DFT results

With HSE06 hybrid DFT, we obtain for the C_3≡C• centre near the SiO2/diamond(111) interface (0.9 Å into the diamond from interface 1) (remark: one site in one model; shallow levels aren't counted) a stable charge with the Fermi level at the VBM of diamond of 0.00 e and a stable charge with the Fermi level at the CBM of diamond of -1 e.